Simulation summary

| Compound | Space group | Case | Functional | Remark | Result |
|---|---|---|---|---|---|
| α-quartz SiO2 | - | (F_O–V_Si) defect complex, charge -2, spin 1/2, about C1 symmetry, nucleus: O with 2 Si at 1.61 to 1.81 Å, part of the defect, 3.88 Å from the atom with the most spin | r²SCAN on HSE06 geometries | HSE06, which gave the structure, may spread the hole too far | quadrupole coupling eQVzz/h of ¹⁷O -4.00 MHz; net spin on the atom (in its Voronoi cell) 0.000 electrons |
| α-Al2O3 | - | (V_Al–H_i) defect complex, charge -1, spin 1/2, about C1 symmetry, nucleus: O with 4 Al at 1.86 to 2.08 Å, 2.29 Å from the atom with the most spin | r²SCAN on HSE06 geometries | - | quadrupole coupling eQVzz/h of ¹⁷O 3.34 MHz; net spin on the atom (in its Voronoi cell) 0.148 electrons |
| monoclinic HfO2 | P2_1/c | Ni_Hf defect, charge -2, spin 1, about C1 symmetry, nucleus: O with 2 Hf at 2.00 to 2.06 Å and 1 Ni at 2.09 Å, 2.09 Å from the atom with the most spin | r²SCAN on HSE06 geometries | - | quadrupole coupling eQVzz/h of ¹⁷O -1.78 MHz; net spin on the atom (in its Voronoi cell) 0.043 electrons |
| hafnon (HfSiO4) | - | (N_O–V_O) defect complex, charge +2, spin 1/2, about Cs symmetry, nucleus: O with 1 Si at 1.63 Å and 2 Hf at 2.14 to 2.19 Å, 2.95 Å from the atom with the most spin, mean of 2 alike | DD-PBE0 on HSE06 geometries | the sign means little, as η is near 1 | quadrupole coupling eQVzz/h of ¹⁷O -2.67 MHz |
| InGaZnO4 | P2/m | Fe on Ga's site, Ga and Zn ordered in rows, charge +1, spin 2, about Cs symmetry, nucleus: O with 1 Fe at 1.83 Å and 2 Zn at 2.00 Å, 1.83 Å from the atom with the most spin | r²SCAN on HSE06 geometries | the sign means little, as η is near 1 | quadrupole coupling eQVzz/h of ¹⁷O -3.46 MHz |
| ordered Hf0.5Zr0.5O2 | Pc | La_Hf defect, polar orthorhombic phase, Hf and Zr in alternate (001) planes, charge +2, spin 3/2, about C1 symmetry, nucleus: O with 2 Zr at 2.09 to 2.12 Å, 1 O at 2.25 Å and 1 La at 2.43 Å, 4.38 Å from the atom with the most spin | r²SCAN on HSE06 geometries | a lower, rearranged state exists; the defect's images may have set the spin's place | quadrupole coupling eQVzz/h of ¹⁷O -6.56 MHz; net spin on the atom (in its Voronoi cell) 0.413 electrons |
| beta-Ga2O3 | C2/m | N on O's site next to interstitial H, charge +1, spin 1/2, on the O site with 3 Ga at a mean 1.87 Å, about C1 symmetry, nucleus: O with 3 Ga at 1.84 to 1.94 Å, 2.95 Å from the atom with the most spin | r²SCAN on HSE06 geometries | this charge is never the stable one | quadrupole coupling eQVzz/h of ¹⁷O 6.05 MHz; net spin on the atom (in its Voronoi cell) 0.028 electrons |
| wurtzite ZnO | P6_3mc | As_O defect, charge +1, spin 1, about C1 symmetry, nucleus: O with 4 Zn at 1.94 to 1.99 Å, 3.3 Å from the atom with the most spin | r²SCAN on HSE06 geometries | - | quadrupole coupling eQVzz/h of ¹⁷O -0.73 MHz; net spin on the atom (in its Voronoi cell) 0.068 electrons |
| c-In2O3 | - | (V_In–V_O) defect complex, charge 0, spin 1/2, on the In site with 6 O at a mean 2.19 Å, about C1 symmetry, nucleus: O with 3 In at 2.17 to 2.28 Å, with the most spin | r²SCAN on HSE06 geometries | this charge is never the stable one | quadrupole coupling eQVzz/h of ¹⁷O -11.5 MHz; net spin on the atom (in its Voronoi cell) 0.807 electrons |